Computed values

[r2SCAN ΔSCF on r2SCAN+rVV10 geometries] bare CoSi₂(111) slab whose topmost trilayer is Si–Co–Si, surface Co atom (bonded to 7 Si, and to Si of the adsorbate; 0.5 Å below the adsorbate-free surface's top heavy atom) beside intact adsorbed SiF2, at a coverage of 0.91/nm² (remark: its lab check passed, but had no case like this): Co 2p3/2 chemical shift referenced to the substrate's own Co 2p3/2 line = 0.03 eV, initial-state Co 2p3/2 chemical shift referenced to the substrate signal = 0.15 eV, ΔBE_final(Co 2p3/2) vs. substrate peak = -0.12 eV
[ωB97M-V//ωB97X-D3(BJ)] the gas-phase ion-pair formation e⁻ + SiMe(OSiH3) → Si(OSiH3)⁺ + CH3⁻ + e⁻ (remark: not checked against measurements): thermodynamic threshold energy at 0 K = 9.23 eV
[harmonic transition-state theory on optB88-vdW//rev-vdW-DF2] dissociation of adsorbed SiH₂CH₃ into adsorbed CH₃ and SiH₂ on the Si-terminated Mo₃Si(110) surface (remark: the same calculation in rev-vdW-DF2 missed its lab check on barriers): log10(k_1/s⁻¹), forward step, T = 200 °C = 1.9, log10(k_1/s⁻¹), forward step, T = 300 °C = 3.8, log10(k_1/s⁻¹), forward step, T = 400 °C = 5.0, 300 °C reverse rate constant per site at unit coverages, log10(k/s⁻¹) = 4.8
[rev-vdW-DF2//r2SCAN+rVV10] adsorbed XeF₂ on the Si₀.₅Ge₀.₅(100)-2×1 surface with singly H-terminated dimers (one H per dimer atom), adsorbed without dissociation, 0.82/nm² (remark: not checked against measurements; one random arrangement of the alloy; at best metastable, as a reacted form is lower in r2SCAN+rVV10): adsorption energy, negative when adsorption is favourable = -0.29 eV
[HSE06 + Boltzmann transport with a constant mean free path] RuSb (Pnma, no. 62), r²SCAN geometry, b < a < c setting (remark: the same calculation in r2SCAN missed its lab check; a component's sign depends on the scattering that is assumed): normal Hall coefficient at 295 K (low field along a, negative for n-type conduction) = 2.09 ×10⁻¹⁰ m³/C, ordinary low-field Hall coefficient R_H for B ∥ b at 295 K (negative for electrons) = 1.69 ×10⁻¹⁰ m³/C, 295 K low-field ordinary Hall coefficient (B along c, electrons negative, holes positive) = 1.98 ×10⁻¹⁰ m³/C, 295 K ordinary Hall coeff. (low field, avg. over directions, − for electrons, + for holes) = 1.92 ×10⁻¹⁰ m³/C
[rev-vdW-DF2] AlH₂F_ad → AlHF_ad + H_ad on Al-terminated γ-TiAl (110) (remark: this method missed its lab check): apparent activation energy relative to the gas-phase reactant = -1.83 eV
[HISS] one added water molecule (whole or as two hydroxyls) in amorphous Ga2O3, at a site beside a void where it rests at charge 0 as a whole molecule, with O bonded to Ga at 2.20 Å, Fermi level at the conduction band minimum, against water vapour (remark: a learned potential made the glass; not checked against measurements, and a related check on crystals missed; without dispersion; one site in one model): ΔE_f (charge 0) = -0.10 eV
[CCSD(T)//ωB97X-D3(BJ)] gas-phase DEA reaction SiHF₂Br + e⁻ → SiHFBr + F⁻ (remark: not checked against measurements): thermodynamic threshold energy at 0 K = 3.47 eV